First-principles data

wurtzite aluminum phosphide, +2% equibiaxial strain in (0001), other strain components zero / GGA-PBE / minimum optical phonon frequency ω_min at the Γ point (imaginary modes negative) 108.3 1/cm
SeSnTe (R3m, No. 160), constrained to the MoSeTe lattice / PBE+D3(BJ) / minimum optical phonon frequency ω_min at the Γ point (imaginary modes negative) 70.17 1/cm
S₂Se₂TiZr (P3m1, No. 156), (0001) biaxial strain, ε = -3% / SevenNet-0+D3(BJ) (machine-learned potential) / minimum optical phonon frequency ω_min at the Γ point (imaginary modes negative) 31.60 1/cm
nickel oxide (NiO) (P4₂/mmc, No. 131) / r²SCAN / minimum optical phonon frequency ω_min at the Γ point (imaginary modes negative) 225.2 1/cm
BiCs₂F₆Tl (Fm3̄m, No. 225) / PET-OMAD-S (machine-learned potential) / minimum optical phonon frequency ω_min at the Γ point (imaginary modes negative) -79.89 1/cm
Cd₂Hg₂S₃Se (P3m1, No. 156) / Stillinger-Weber (force field) / minimum optical phonon frequency ω_min at the Γ point (imaginary modes negative) 23.70 1/cm
titanium orthosilicate (TiSiO₄) (Pnc2, No. 30) / rigid-ion Morse (force field) (remark: doubtful: it relaxed to a cell whose proportions differ from the given one's by over 8%) / minimum optical phonon frequency ω_min at the Γ point (imaginary modes negative) 166.5 1/cm
Al₇Cu₄Ir (Pmmm, No. 47) / MACE-MPA-0 (machine-learned potential) / minimum optical phonon frequency ω_min at the Γ point (imaginary modes negative) -82.88 1/cm
GaAl2AsSb2 (Imm2), at 4.5 GPa / GGA-PBEsol / minimum optical phonon frequency ω_min at the Γ point (imaginary modes negative) 50.81 1/cm
ordered Mg₀.₅Zn₀.₅O (R3m, No. 160), pressure: 3 GPa / GGA-PBE / minimum optical phonon frequency ω_min at the Γ point (imaginary modes negative) 116.8 1/cm / mean electronic dielectric constant ε_∞ 3.789
Hf₂KLaO₆ (P4/mmm, No. 123) / SevenNet-l3i5 (machine-learned potential) / minimum optical phonon frequency ω_min at the Γ point (imaginary modes negative) -79.08 1/cm
O₅SnW (Pmc2₁, No. 26), ε_[001] = -2%, uniaxial / GGA-PBEsol / minimum optical phonon frequency ω_min at the Γ point (imaginary modes negative) 36.98 1/cm / mean electronic dielectric constant ε_∞ 3.937 / long-wavelength index of refraction (isotropic average) 1.984
InAs (P63/mmc) / GGA-PBEsol / minimum optical phonon frequency ω_min at the Γ point (imaginary modes negative) 75.06 1/cm
GeSi5 (Imm2) / GGA-PBEsol / minimum optical phonon frequency ω_min at the Γ point (imaginary modes negative) 112.0 1/cm
cubic zirconia, pressure: 3 GPa / rigid-ion Morse (force field) / minimum optical phonon frequency ω_min at the Γ point (imaginary modes negative) 448.7 1/cm
CdZnSSe (P3m1) / GGA-PBEsol / minimum optical phonon frequency ω_min at the Γ point (imaginary modes negative) 46.76 1/cm
ordered Ge₀.₂₅Si₀.₇₅ (P3m1, No. 156), ε_[0001] = +0.8%, uniaxial / GGA-PBEsol / minimum optical phonon frequency ω_min at the Γ point (imaginary modes negative) 83.52 1/cm
Ge3SiC (R3m) / PET-OMat-S (machine-learned potential) / minimum optical phonon frequency ω_min at the Γ point (imaginary modes negative) 51.80 1/cm
trinickel aluminide (Ni₃Al) (Fm3̄m, No. 225) / GGA-PBE / minimum optical phonon frequency ω_min at the Γ point (imaginary modes negative) 180.6 1/cm
Cd₆S₃Se₂Te (P31m, No. 157) / DFT-LDA / minimum optical phonon frequency ω_min at the Γ point (imaginary modes negative) 34.68 1/cm
Al₂CuRu (P4mm, No. 99) / MACE-MPA-0 (machine-learned potential) / minimum optical phonon frequency ω_min at the Γ point (imaginary modes negative) 59.50 1/cm
CuIr (Cmmm, No. 65) / PET-OMat-S (machine-learned potential) / minimum optical phonon frequency ω_min at the Γ point (imaginary modes negative) -68.67 1/cm
MoWS4 (P-6m2), +0.5% biaxial strain in the (0001) plane / GFN1-xTB (tight binding) (remark: doubtful: it relaxed to a cell whose proportions differ from the given one's by over 8%) / minimum optical phonon frequency ω_min at the Γ point (imaginary modes negative) 22.89 1/cm
FeCoNi2 (F-43m) / SevenNet-l3i5 (machine-learned potential) / minimum optical phonon frequency ω_min at the Γ point (imaginary modes negative) 144.0 1/cm
delafossite silver indium oxide (R3̄m, No. 166) / GGA-PBEsol / minimum optical phonon frequency ω_min at the Γ point (imaginary modes negative) 84.18 1/cm
SbBP2 (P-4m2) / PET-OMat-S (machine-learned potential) / minimum optical phonon frequency ω_min at the Γ point (imaginary modes negative) 26.75 1/cm
Mg2ZrTiO6 (P4/mmm) / MACE-MPA-0 (machine-learned potential) / minimum optical phonon frequency ω_min at the Γ point (imaginary modes negative) -244.0 1/cm
AlGaIn₄Sb₆ (P3m1, No. 156) / PET-MAD-S 1.6 (machine-learned potential) / minimum optical phonon frequency ω_min at the Γ point (imaginary modes negative) 23.07 1/cm
As₃GaIn₃N (Pmm2, No. 25) / GGA-PBEsol / minimum optical phonon frequency ω_min at the Γ point (imaginary modes negative) 39.14 1/cm
BCu₂KN₂ (I4/mmm, No. 139) / PET-OMat-S (machine-learned potential) / minimum optical phonon frequency ω_min at the Γ point (imaginary modes negative) -104.4 1/cm
Ni₂PdRu₂Si₁₀ (R3m, No. 160) / PET-OMat-S (machine-learned potential) / minimum optical phonon frequency ω_min at the Γ point (imaginary modes negative) 41.40 1/cm
Hf3ZrO8 (P-42m), -3.6% biaxial strain in the (001) plane / PET-MAD-S 1.6+D3(BJ) (machine-learned potential) / minimum optical phonon frequency ω_min at the Γ point (imaginary modes negative) 85.93 1/cm